Simulation summary

Cs2CuO3 (space group C2/c, no. 15)
functional: r2SCAN+rVV10
theoretical density: 4.48 g/cm³
E_coh per atom: 3.29 eV/atom

Cs2GeBrF5 (space group I4mm)
functional: r2SCAN+rVV10
theoretical density: 4.47 g/cm³
E_hull (compound itself excluded from the hull): 33 meV atom⁻¹
E_coh per atom: 4.02 eV/atom

Eu3PbO (space group Pm-3m, no. 221)
functional: r2SCAN+rVV10
bulk modulus: 57 GPa

Fe3CoSi4 (space group R3, no. 146), ISPIN = 1
functional: r²SCAN
theoretical density: 6.60 g/cm³
E_coh per atom: 4.97 eV/atom
density of states at the Fermi level: 0.979 per eV per atom

CsFeO2 (space group R-3c, no. 167)
functional: r2SCAN+U
theoretical density: 4.93 g/cm³

Cr2O(PO4) (space group C2/c), transition: Néel
functional: r2SCAN+U fit to orders
mean-field T_N from exchange constants fitted to magnetic orderings: 399 K
Weiss constant from a fit to ordered spin states: -378 K
spin-wave bandwidth (total-energy mapping method): 61 meV
spin-wave speed c from a spin model fitted to the energies of magnetic orderings: 16.2 km/s

NiCoO(PO4) (space group C2/c, no. 15)
functional: a study of an altermagnet's splitting in HSE06 (with r2SCAN's k-mesh correction)
remark: from a coarse k-mesh
HSE06 mean altermagnetic band splitting: 0.075 eV

CuOsF6 (space group P-1, no. 2)
functional: HSE06
calculated lowest direct bandgap: 1.90 eV
theoretical density: 5.54 g/cm³

Cs3Ti2Br9 (space group P6_3/mmc, no. 194)
functional: r2SCAN+U+rVV10
theoretical density: 4.34 g/cm³
E_hull (compound itself excluded from the hull): -43 meV atom⁻¹

LaCdAsO (space group P4/nmm, no. 129)
functional: PBE
theoretical density: 6.74 g/cm³
E_hull (compound itself excluded from the hull): -59 meV atom⁻¹
E_coh per atom: 4.57 eV/atom

MgAl2Te4 (space group P-42m, no. 111)
functional: HSE06
calculated lowest direct bandgap: 2.38 eV

scheelite-type SrCrO4
functional: PBE
formation energy from the elements: -2.4 eV/atom
experimental value: SrCrO4 (monoclinic, P21/c): formation enthalpy -1435 kJ/mol